According to r²SCAN+rVV10, Ni5In2 [Cccm] (-1.5% biaxial strain in the (001) plane) has a D(E) averaged from about 0.4 eV below to about 0.4 eV above E_F of 0.881 states/eV per atom, a strain energy E_s of 4.961 meV per atom and an avg. in-plane stress (+ = tension) of -4.055 GPa.
According to r²SCAN, Fe2CoNiB4 [Pm] (Amm2 order) has a D(E) averaged from about 0.4 eV below to about 0.4 eV above E_F of 0.442 states/eV per atom, a spin polarization near the Fermi level of -0.37 % and a largest local magnetic moment (spin contribution) of 1.417 μB.
According to r²SCAN-L, AuCu3-type YTl3 [Pm-3m] has a D(E) averaged from about 0.4 eV below to about 0.4 eV above E_F of 0.514 states/eV per atom.
At the rev-vdW-DF2 level, Ru3PtNi2 [Pmma] (on the lattice of Fe3PtNi2) shows a D(E) averaged from about 0.4 eV below to about 0.4 eV above E_F of 1.282 states/eV per atom.
At the BEEF-vdW level, Hf3Te2Se [C2/m] shows a D(E) averaged from about 0.4 eV below to about 0.4 eV above E_F of 0.692 states/eV per atom.
According to BEEF-vdW, Y3Rh2ZnAu2 [Ama2] (+3% shear strain between [100] and [001]) has a D(E) averaged from about 0.4 eV below to about 0.4 eV above E_F of 0.604 states/eV per atom.
According to WC, MgNi2Te3 [P6322] (+0.8% biaxial strain in the (0001) plane) has a D(E) averaged from about 0.4 eV below to about 0.4 eV above E_F of 0.646 states/eV per atom.
At the GGA-PBEsol level, Ti8CdCu3 [C2/m] (+2.4% uniaxial strain along [001], other dimensions held) shows a D(E) averaged from about 0.4 eV below to about 0.4 eV above E_F of 0.936 states/eV per atom, a strain energy E_s of 4.790 meV per atom and a uniaxial stress (+ tensile, − compressive) of 4.158 GPa.
At the r²SCAN level, Pt5Ni7 [Cm] shows a D(E) averaged from about 0.4 eV below to about 0.4 eV above E_F of 1.118 states/eV per atom, a spin polarization near the Fermi level of -59.59 % and a largest local magnetic moment (spin contribution) of 0.913 μB.
At the rev-vdW-DF2 level, Nb4TiSe8Te2 [P3m1] shows a D(E) averaged from about 0.4 eV below to about 0.4 eV above E_F of 0.552 states/eV per atom.
According to HSE, LiCa5Zn5Sn [Imm2] has a D(E) averaged from about 0.4 eV below to about 0.4 eV above E_F of 0.452 states/eV per atom.
According to GGA-PBEsol, ordered SrMgSi0.5Sn0.5 [P2_1/m] (on the lattice of Sr2Mg2SiGe) has a D(E) averaged from about 0.4 eV below to about 0.4 eV above E_F of 0.235 states/eV per atom.
According to r²SCAN+D3(BJ), ordered Sr0.5Ca0.5Ti2O4 [Amm2] has a D(E) averaged from about 0.4 eV below to about 0.4 eV above E_F of 0.406 states/eV per atom.
At the MS-PBEl level, MnCo2Pt8 [C2/m] shows a D(E) averaged from about 0.4 eV below to about 0.4 eV above E_F of 0.818 states/eV per atom, a spin polarization near the Fermi level of -1.80 % and a largest local magnetic moment (spin contribution) of 3.903 μB.
According to HSE, Ti3VSe3Te5 [P3m1] has a D(E) averaged from about 0.4 eV below to about 0.4 eV above E_F of 0.149 states/eV per atom, a spin polarization near the Fermi level of 21.06 % and a largest local magnetic moment (spin contribution) of 1.582 μB.
At the GGA-PBEsol level, Cu6BiSbSe8 [Amm2] (+3.6% biaxial strain in the (001) plane) (remark: doubtful: the average over energy may be far from the value at the Fermi level itself, and can even change the other way) shows a D(E) averaged from about 0.4 eV below to about 0.4 eV above E_F of 0.558 states/eV per atom.
At the optB88-vdW level, C24H12Cl4N4O2S8 [P-1] (at 0.5 GPa) shows a D(E) averaged from about 0.4 eV below to about 0.4 eV above E_F of 0.077 states/eV per atom.
At the GGA-PBEsol level, Fe5GaAl2 [P4/mmm] shows a D(E) averaged from about 0.4 eV below to about 0.4 eV above E_F of 1.050 states/eV per atom, a spin polarization near the Fermi level of -28.07 % and a largest local magnetic moment (spin contribution) of 2.197 μB.
According to optB88-vdW, LuSe5 [Cmcm] (+1.5% biaxial strain in the (010) plane) has a D(E) averaged from about 0.4 eV below to about 0.4 eV above E_F of 0.564 states/eV per atom.
According to HSE, silver aluminum telluride (AgAlTe2) [Cm] has a D(E) averaged from about 0.4 eV below to about 0.4 eV above E_F of 0.081 states/eV per atom.
At the r²SCAN level, Rh4AuMg3 [Cmmm] shows a D(E) averaged from about 0.4 eV below to about 0.4 eV above E_F of 0.826 states/eV per atom and an energy relative to the ordered P4/mmm structure of 0.324 meV per atom.
At the r²SCAN level, MnFe3Ni12 [P4/mmm] (on the lattice of MnPd3Ni12) shows a D(E) averaged from about 0.4 eV below to about 0.4 eV above E_F of 0.562 states/eV per atom, a spin polarization near the Fermi level of -47.45 %, a G_Hill of 89.99 GPa, a Hill Young's modulus E_H of 225.6 GPa, a C11 of 228.1 GPa and a C12 of 115.8 GPa.
According to LDA, MnP-type PdSn has a D(E) averaged from about 0.4 eV below to about 0.4 eV above E_F of 0.261 states/eV per atom.
According to TM, HfTaTeSSe2 [C2/m] has a D(E) averaged from about 0.4 eV below to about 0.4 eV above E_F of 0.396 states/eV per atom.